Calculated properties

[HSE06] CuHg2InS4 (I-42m), temperature: 300: κL,c (300 K, BTE, HSE06) = 1.55 W/mK
[HSE06] rhombohedral GeSi3Te4 (R3m, no. 160): calculated lowest direct bandgap = 0.31 eV
[HSE06+D3] K3P (P63/mmc): calculated VBM–CBM gap = 0.99 eV
[DD-RSH-CAM with spin-orbit coupling] orthorhombic sodium gallate (NaGaO2) (Pna21, no. 33): calculated lowest direct band-to-band transition energy minus band gap in DD-RSH-CAM = 0.00 eV
[r2SCAN+U] tetragonal Cr2YLaO8 (I-4m2, no. 119): formation energy per atom = -2.77 eV per atom
[r2SCAN] orthorhombic ZnBa4O (Cmcm, no. 63): volume = 45.1 Å³ per atom
[r2SCAN] trigonal divanadium carbide (V2C) (P-3m1, no. 164): r2SCAN electron-phonon resistivity at 300 K in the lowest-resistivity direction, including any SOC correction = 21.23 μΩ·cm
[HSE06] trigonal Ni2SrF6 (P-31m, no. 162), temperature: 300 (remark: without scattering by spins): κL along the highest-κL direction (BTE, HSE06, 300 K) = 5.52 W/mK, average lattice thermal conductivity without isotope scattering at 300 K from the Boltzmann transport equation using HSE06 = 5.03 W/mK, a-axis lattice thermal conductivity at 300 K (BTE, HSE06) = 5.52 W/mK, κph,b (300 K, HSE06 BTE) = 5.52 W/mK, κL,c (300 K, BTE, HSE06) = 3.99 W/mK
[HSEsol] M'-type lutetium tantalate: calculated VBM–CBM gap = 5.74 eV
[Boltzmann equation in r2SCAN, with Sc's mass set to 175] SrSc2O4 (Cmcm), temperature: 300, mass of: Sc, mass: 175.0: coherence fraction κC/(κP + κC) at 300 K from r2SCAN BTE calculations with one element's mass modified = 4.08 %, four-phonon scattering fraction for heat-carrying modes at 300 K from the Boltzmann transport equation with r2SCAN and an altered atomic mass for one element = 8.0 %, mean free path Λ50 at which the normalized cumulative κ_lat reaches 0.5 (r²SCAN BTE, one element's mass modified, T = 300 K) = 24.1 nm, r2SCAN phonon thermal conductivity in the a direction at 300 K from Boltzmann transport theory with one element's mass artificially altered = 10.24 W/mK, b-direction κph at 300 K from the Peierls–Boltzmann equation at the r²SCAN level, with one element assigned a different atomic mass = 6.78 W/mK, κL along c at 300 K (r2SCAN BTE, mass of one atomic species changed) = 6.37 W/mK
[HSE06+D3] chalcopyrite cadmium silicon arsenide: volume = 23.0 Å³ per atom
[r2SCAN+U] MgNi9O10 (P-1): modulus of rigidity (G) = 111 GPa, elastic modulus = 282 GPa
[phonons at Γ and the response to a field (r2SCAN)] orthorhombic Ga2Na2GeS6 (Fdd2, no. 43): static permittivity entered in the AMSET transport calculation = 8.4, effective POP energy = 27 meV
[r2SCAN+rVV10] Y5Se4S (I4/mmm): volume = 23.1 Å³ per atom
[r2SCAN] (102) orthorhombic AlHf2Ge3 surface (Amm2, no. 38): surface energy = 1.48 J m⁻²
[r2SCAN] MgSiAsP (I212121): r2SCAN phonon thermal conductivity in the a direction at 300 K from Boltzmann transport theory = 17.40 W/mK, component of the lattice thermal conductivity tensor along b at 300 K (DFT-r2SCAN, BTE) = 19.09 W/mK, c-axis lattice thermal conductivity at 300 K from the Boltzmann transport equation with r2SCAN = 16.39 W/mK, phonon mean free path at 50% cumulative lattice thermal conductivity at 300 K (BTE, r2SCAN) = 199.7 nm, average lattice thermal conductivity κL at 300 K without isotope scattering (Boltzmann transport equation, r2SCAN) = 17.88 W/mK, τ_4ph⁻¹/τ_tot⁻¹ for heat-carrying modes (r2SCAN-BTE, T = 300 K) = 7.2 %